Computed values

When Ti3Ir2Au3 (space group P-62m) is calculated with r2SCAN, the enthalpy of formation is -0.7 eV atom⁻¹.

We ran r2SCAN on Au₁₂Pd₃Zn (space group P4/mmm) and found that its enthalpy of formation is -0.1 eV atom⁻¹.

We ran r2SCAN on ZrPd2Zn (space group Pmmn) and found that its enthalpy of formation is -0.7 eV atom⁻¹.

We ran r2SCAN on O₆PdPtSb (space group C2/c) and found that its enthalpy of formation is -0.8 eV atom⁻¹.

When As₃CuGe₂ (space group Cc) is calculated with r2SCAN, the enthalpy of formation is -0.1 eV atom⁻¹.

When TiNb4Te8 (space group P63/mmc) is calculated with r²SCAN+rVV10, the enthalpy of formation is -0.6 eV atom⁻¹.

We ran r²SCAN+rVV10 on AgBi₄Pt₃Sr₂ (space group P-4m2) and found that its enthalpy of formation is -0.6 eV atom⁻¹.

We ran r2SCAN on Ca₆GaZn (space group I4/mmm) and found that its enthalpy of formation is -0.2 eV atom⁻¹.

When C₁₂H₁₉BO₄ (space group P-1) is calculated with r²SCAN+rVV10, the enthalpy of formation is -0.4 eV atom⁻¹.

When I₆KSbV (space group P312) is calculated with r²SCAN+U+rVV10, the enthalpy of formation is -0.8 eV atom⁻¹.

When AsLa₄Se₂Sn (space group P2/m) is calculated with r²SCAN+rVV10, the enthalpy of formation is -1.8 eV atom⁻¹.

We ran r²SCAN+rVV10 on S₆Sr₃U (space group R-3c) and found that its enthalpy of formation is -2.0 eV atom⁻¹.

When Hf₄In₅V₂ (space group P2/m) is calculated with r2SCAN, the enthalpy of formation is -0.2 eV atom⁻¹.

We ran r2SCAN on F₈MgTl₂ (space group C2/m) and found that its enthalpy of formation is -2.5 eV atom⁻¹.

We ran r2SCAN on Ba₃Bi₂O₉W (space group P-3c1) and found that its enthalpy of formation is -2.4 eV atom⁻¹.

When AsNiO₆V (space group P-31c) is calculated with r²SCAN+U, the enthalpy of formation is -1.7 eV atom⁻¹.